Formula & Symmetry & System & Theory & Remark & ΔE$_{f}$ [eV] \\
\hline
La2Pd4Sb3As & P-4m2 & neutral La vacancy, 30-atom cell, from the pure elements & HSE06 & doubtful: it includes the strain energy of another functional's geometry & 4.8 \\